First-principles data

Crystal & Symmetry & Functional & Result & expt. \\
\hline
Pd₃Al & P4/mbm, no. 127 & DFT (PBEsol) & density 10.07 g cm⁻³; average nearest-neighbor distance 2.593 angstrom; lattice parameter a 5.386 angstrom; c lattice constant 7.872 angstrom; average nearest-neighbor distance around Pd (CN = 12) 2.737 angstrom & - \\
RbYTlInI₆ & R3, no. 146 & r2SCAN meta-GGA & density 4.296 g cm⁻³; average nearest-neighbor distance 3.187 angstrom; lattice parameter a 8.638 angstrom; average nearest-neighbor distance around In (CN = 6) 3.483 angstrom; average nearest-neighbor distance around Tl (CN = 6) 3.532 angstrom & - \\
BaAu₂SnSe₃S & P1, no. 1 & HSE06 hybrid DFT & density 6.436 g cm⁻³; average nearest-neighbor distance 2.511 angstrom; lattice parameter a 6.864 angstrom; unit-cell parameter b 6.763 angstrom; c lattice constant 6.750 angstrom; average nearest-neighbor distance around S (CN = 2) 2.375 angstrom & - \\
SrRuO3 & R-3m & r2SCAN meta-GGA & density 6.142 g cm⁻³; average nearest-neighbor distance 2.138 angstrom; lattice parameter a 5.573 angstrom; c lattice constant 21.41 angstrom; average nearest-neighbor distance around Sr (CN = 12) 2.839 angstrom & SrRuO3 (orthorhombic, Pnma): density 6.484 g/cm³ \\
URe3O12 & Im-3m & DFT (PBEsol) & density 7.172 g cm⁻³; average nearest-neighbor distance 1.884 angstrom; lattice parameter a 7.707 angstrom; average nearest-neighbor distance around U (CN = 6) 2.012 angstrom; average nearest-neighbor distance around Re (CN = 6) 1.898 angstrom & - \\
KRb₃CdP₂ & R3m, no. 160 & r2SCAN meta-GGA & density 2.820 g cm⁻³; average nearest-neighbor distance 2.974 angstrom; lattice parameter a 5.922 angstrom; c lattice constant 27.32 angstrom; average nearest-neighbor distance around Rb (CN = 9) 3.736 angstrom; average nearest-neighbor distance around K (CN = 9) 3.763 angstrom & - \\
Li₄Sc₃InTe₈ & C2/m, no. 12 & HSE06 hybrid DFT & density 5.226 g cm⁻³; average nearest-neighbor distance 2.910 angstrom; lattice parameter a 13.65 angstrom; unit-cell parameter b 8.375 angstrom; c lattice constant 9.902 angstrom; β angle of the conventional unit cell 133.2 deg & - \\
MgZnAl₄O₈ & Amm2, no. 38 & DFT (PBEsol) & density 4.474 g cm⁻³; average nearest-neighbor distance 1.907 angstrom; lattice parameter a 9.437 angstrom; unit-cell parameter b 2.784 angstrom; c lattice constant 9.199 angstrom; average nearest-neighbor distance around Mg (CN = 6) 2.142 angstrom & - \\
Cu2SiSeTe2 & Cmc21 & r2SCAN meta-GGA & density 5.607 g cm⁻³; average nearest-neighbor distance 2.431 angstrom; lattice parameter a 12.33 angstrom; unit-cell parameter b 7.023 angstrom; c lattice constant 6.694 angstrom; average nearest-neighbor distance around Si (CN = 10) 3.362 angstrom & - \\
Co₄Ni₂Al₉ & R3, no. 146 & r2SCAN meta-GGA & density 4.932 g cm⁻³; average nearest-neighbor distance 2.406 angstrom; lattice parameter a 6.907 angstrom; c lattice constant 14.57 angstrom; average nearest-neighbor distance around Co (CN = 11) 2.515 angstrom; average nearest-neighbor distance around Ni (CN = 11) 2.529 angstrom & - \\
Co₈Li₃ZnGe₄ & I4/mmm, no. 139 & r2SCAN meta-GGA & density 7.871 g cm⁻³; average nearest-neighbor distance 2.408 angstrom; lattice parameter a 5.684 angstrom; c lattice constant 11.08 angstrom; average nearest-neighbor distance around Zn (CN = 14) 2.621 angstrom; average nearest-neighbor distance around Li (CN = 14) 2.626 angstrom & - \\
Ba4Mg4SiGe3 & Pm & r2SCAN meta-GGA & density 4.375 g cm⁻³; average nearest-neighbor distance 3.027 angstrom; lattice parameter a 8.223 angstrom; unit-cell parameter b 4.785 angstrom; c lattice constant 8.610 angstrom; β angle of the conventional unit cell 90.26 deg & - \\
Rb₂In₂As₂O & C2/m, no. 12 & r2SCAN meta-GGA & density 4.834 g cm⁻³; average nearest-neighbor distance 2.544 angstrom; lattice parameter a 13.08 angstrom; unit-cell parameter b 4.305 angstrom; c lattice constant 8.069 angstrom; β angle of the conventional unit cell 121.1 deg & - \\
Pt₃AuB₄ & C222, no. 21 & r2SCAN meta-GGA & density 12.28 g cm⁻³; average nearest-neighbor distance 1.938 angstrom; lattice parameter a 5.453 angstrom; unit-cell parameter b 7.343 angstrom; c lattice constant 5.575 angstrom; average nearest-neighbor distance around Pt (CN = 4) 2.167 angstrom & - \\
Ti₃Fe₂Ru₄Si₃ & Imm2, no. 44 & r2SCAN meta-GGA & density 8.140 g cm⁻³; average nearest-neighbor distance 2.512 angstrom; lattice parameter a 4.151 angstrom; unit-cell parameter b 12.45 angstrom; c lattice constant 5.874 angstrom; average nearest-neighbor distance around Fe (CN = 8) 2.529 angstrom & - \\
Ti₂Ir₂SiGe & Pmn2₁, no. 31 & r2SCAN meta-GGA & density 10.82 g cm⁻³; average nearest-neighbor distance 2.501 angstrom; lattice parameter a 3.895 angstrom; unit-cell parameter b 6.285 angstrom; c lattice constant 7.280 angstrom; average nearest-neighbor distance around Si (CN = 9) 2.572 angstrom & - \\
Hf₃Zr₆Ti₃Fe₂Se₄ & P31m, no. 157 & r2SCAN meta-GGA & density 8.317 g cm⁻³; average nearest-neighbor distance 2.672 angstrom; lattice parameter a 7.422 angstrom; c lattice constant 6.922 angstrom; average nearest-neighbor distance around Hf (CN = 2) 2.555 angstrom; average nearest-neighbor distance around Ti (CN = 2) 2.794 angstrom & - \\
MgTl2SiTe2Se2 & C2 & r2SCAN meta-GGA & density 6.020 g cm⁻³; average nearest-neighbor distance 2.657 angstrom; lattice parameter a 10.66 angstrom; unit-cell parameter b 8.534 angstrom; c lattice constant 6.731 angstrom; β angle of the conventional unit cell 128.1 deg & - \\
SrCaCr₂O₈ & C2/m, no. 12 & HSE06 hybrid DFT & density 3.365 g cm⁻³; average nearest-neighbor distance 1.766 angstrom; lattice parameter a 10.69 angstrom; unit-cell parameter b 5.700 angstrom; c lattice constant 7.846 angstrom; β angle of the conventional unit cell 132.0 deg & - \\
Pt5In3 & Pbam & r2SCAN meta-GGA & density 16.21 g cm⁻³; average nearest-neighbor distance 2.771 angstrom; lattice parameter a 5.737 angstrom; unit-cell parameter b 11.41 angstrom; c lattice constant 4.131 angstrom; average nearest-neighbor distance around In (CN = 12) 2.895 angstrom & - \\
Mn₃SnC & Cmcm, no. 63 & DFT (PBEsol) & density 8.009 g cm⁻³; average nearest-neighbor distance 2.082 angstrom; lattice parameter a 2.953 angstrom; unit-cell parameter b 10.40 angstrom; c lattice constant 7.977 angstrom; average nearest-neighbor distance around C (CN = 6) 1.960 angstrom & - \\
Y6MgZn3Ga2 & Cm & r2SCAN meta-GGA & density 5.303 g cm⁻³; average nearest-neighbor distance 3.031 angstrom; lattice parameter a 15.30 angstrom; unit-cell parameter b 5.065 angstrom; c lattice constant 8.807 angstrom; β angle of the conventional unit cell 124.9 deg & - \\
PdNi₅Te₈ & F4̄3m, no. 216 & r2SCAN meta-GGA & density 7.562 g cm⁻³; average nearest-neighbor distance 2.537 angstrom; lattice parameter a 10.77 angstrom; average nearest-neighbor distance around Te (CN = 4) 2.569 angstrom & - \\
Ba₃NbSn₂O₉ & P3̄m1, no. 164 & r2SCAN meta-GGA & density 6.699 g cm⁻³; average nearest-neighbor distance 2.220 angstrom; lattice parameter a 5.909 angstrom; c lattice constant 7.265 angstrom; average nearest-neighbor distance around Sn (CN = 6) 2.136 angstrom; average nearest-neighbor distance around Nb (CN = 6) 2.003 angstrom & - \\